First-principles data

| compound | space group | system | method | remark | result |
|---|---|---|---|---|---|
| Si-doped layered hexagonal Al0.67Sc0.33N with charge-compensating cation vacancies (Si on 6.25%, vacancies on 2.08% of cation sites), layers held flat | - | fully relaxed Al28Sc16Si3N48 supercell, one special quasi-random structure | r2SCAN+rVV10 | not checked against measurements | a-axis length 3.411 Å; unit-cell dimension along the c axis 4.301 Å |
| 2H-tungsten(IV) selenide | P6_3/mmc, No. 194 | Al on the W site | r2SCAN+rVV10 with HSE06 band edges | a charge may not be stable; this method missed its lab check | lower limit of the stable charge states -3 e |